DFT results

| crystal | space group | functional | remark | result |
|---|---|---|---|---|
| HfZr3W8 | R3m | r²SCAN | - | mean net atomic charge of Hf from Bader analysis 1.53 e; mean net atomic charge of Zr from Bader analysis 1.54 e; mean net atomic charge of W from Bader analysis -0.77 e |
| B2CCeIr2 | I4/mmm | r²SCAN | - | DOS(EF) 0.31 per eV per atom |
| RbSiSe3 | P-1 | r2SCAN+rVV10 shifted to the HSE06 gap | - | n(589 nm) at 6° from c 2.26; refractive index at 589 nm for light polarized at 25° to b 2.40; refractive index at 589 nm for light polarized at 46° to a 3.19 |
| orthorhombic PdSn | - | r²SCAN | - | unscreened plasma energy of the conduction electrons 5.25 eV; minimum unscreened ħω_p over polarizations 4.76 eV; position of the lowest plasmon resonance 15.07 eV; −ε′/ε″ (633 nm) 0.21; fraction of incident sunlight absorbed by an opaque specimen 38 %; daylight transmittance of a 10 nm film 20 % |
| In2Pd2Ti | Pmmn | r²SCAN | - | enthalpy of formation -0.51 eV per atom |
| C2H12CuN8O8 | C2/c | r2SCAN+rVV10 | - | average Bader volume per Cu atom 10.4 Å3; average Bader volume per C atom 6.8 Å3; average Bader volume per O atom 15.0 Å3; average Bader volume per N atom 10.6 Å3; average Bader volume per H atom 3.3 Å3 |
| As3LaSr3 | P2_13 | r2SCAN+rVV10 | - | stiffness coefficient c11 96.9 GPa; stiffness coefficient c12 19.7 GPa; stiffness coefficient c44 23.0 GPa |
| CTaV | P3m1 | r²SCAN | metallic, and in good metals electrons carry most of the heat | B/G ratio 1.99; longitudinal sound velocity vL 6.18 km/s; shear sound velocity 3.39 km/s; Debye-averaged speed of sound 3.78 km/s; Debye temperature (ΘD) 487 K; κ_min 1.4 W/mK |
| IrPd5Ti6 | Immm | r²SCAN | - | mean net atomic charge of Ti from Bader analysis 1.31 e; mean net atomic charge of Ir from Bader analysis -1.84 e; mean net atomic charge of Pd from Bader analysis -1.21 e |
| Cu(O2)F | C2221 | r2SCAN+rVV10 | - | magnitude of the O quadrupole coupling constant 12.8 MHz; position of the highest-frequency peak in the oxygen NQR spectrum 3.61 MHz; electric field gradient Vzz at F 13.7 ×10²¹ V/m²; EFG asymmetry (F) 0.45 |
| FeLa2MnO6 | P-1 | HSE06 | - | calculated VBM–CBM gap 1.10 eV |
| Ga3MnPt4Sr2 | P-4m2 | r²SCAN | - | largest magnetic moment from the spin density integrated over an atomic sphere 4.03 μ_B |
| Nb3Fe7CoAl | P3m1 | r²SCAN | - | m(Co) 1.76 μ_B; m(Al) -0.08 μ_B |
| Au4Cu4Ge | I4/mmm | r²SCAN | - | reflectivity (450 nm) 60 %; reflectivity (550 nm) 68 %; reflectivity (633 nm) 76 %; reflectivity (650 nm) 77 % |
| Cs2PbFeBr6 | Immm | r2SCAN+U+rVV10 | - | convex hull distance ΔE_hull 30 meV per atom; mass density 4.83 g cm⁻³; heat of formation with spin-orbit effects included -1.380 eV per atom |
| Mn2Fe4GeSi | P-4m2 | r²SCAN | - | first-neighbor distance r(Fe–Fe) 2.49 Å; minimum iron–silicon bond distance d_min 2.49 Å; minimum manganese–iron bond distance d_min 2.50 Å; minimum manganese–germanium bond distance d_min 2.55 Å |
| NbRh4Ti5 | P4/mmm | r²SCAN | - | mean net atomic charge of Ti from Bader analysis 1.31 e; mean net atomic charge of Nb from Bader analysis -0.64 e; mean net atomic charge of Rh from Bader analysis -1.48 e |
| ordered V2In0.5Al0.5N | P-6m2 | r²SCAN | - | net magnetic moment μ 0.00 μ_B/atom |
| GeIn2Ti6 | P-62m | r²SCAN | - | minimum titanium–germanium bond distance d_min 2.56 Å; minimum titanium–indium bond distance d_min 2.85 Å |
| C11H13NO | P2_1 | r2SCAN+rVV10 | - | E(VB) − E(VB−1) 0.09 eV |
| Ir2MoRh | Ama2 | r²SCAN | - | electric field gradient Vzz at Mo 2.59 ×10²¹ V/m²; EFG asymmetry (Mo) 0.90; magnitude of the Mo quadrupole coupling constant 1.38 MHz; position of the highest-frequency peak in the molybdenum NQR spectrum 0.370 MHz; electric field gradient Vzz at Rh 0.94 ×10²¹ V/m²; EFG asymmetry (Rh) 0.77 |
| AsLaTe | P4/nmm | r2SCAN+rVV10 | - | La 5d projected DOS at the Fermi level (states/eV per La atom) 0.068; La 4f projected DOS at the Fermi level (states/eV per La atom) 0.043; As 4s projected DOS at the Fermi level (states/eV per As atom) 0.026; As 4p projected DOS at the Fermi level (states/eV per As atom) 0.36; Te 5s projected DOS at the Fermi level (states/eV per Te atom) 0.006; Te 5p projected DOS at the Fermi level (states/eV per Te atom) 0.31 |
| InRh4Y3 | P4/mmm | r²SCAN | - | worst-axis ρ0λ 23.3 ×10⁻¹⁶ Ω m² |
| Co5V3 | Cmmm | r²SCAN | - | average interband contribution to Im(ε) in the 800–2500 nm range 38 |